Computed values

[PET-OMat-S (machine-learned potential)] RhKSe2 [P-3m1, No. 164] (remark: without LO-TO splitting): ω_max(Γ) = 223 cm⁻¹
[PET-OMat-S (machine-learned potential)] Al3Cu2CoCa3Sr3 [Cm, No. 8] (remark: without LO-TO splitting): ω_max(Γ) = 303 cm⁻¹
[PBEsol] Ba2LaRuO6 [R-3], +2% uniaxial strain along [0001], other dimensions held (remark: not the ground state; without LO-TO splitting): ω_max(Γ) = 715 cm⁻¹
[PET-OMAD-S (machine-learned potential)] InTi [P4/mmm, No. 123] (remark: without LO-TO splitting): ω_max(Γ) = 229 cm⁻¹
[PBEsol] GaAuNi2 [P4/mmm, No. 123], ε_biax = -2.4% in the (001) plane (remark: without LO-TO splitting): ω_max(Γ) = 252 cm⁻¹
[HSE12] GaW2C [P6_3/mmc, No. 194], at p = 6 GPa (remark: without LO-TO splitting): ω_max(Γ) = 690 cm⁻¹
[HSE06] KInO2 [R-3m] (remark: without LO-TO splitting): ω_max(Γ) = 495 cm⁻¹
[PBEsol] W3TaCN3 [P3m1, No. 156] (remark: without LO-TO splitting): ω_max(Γ) = 793 cm⁻¹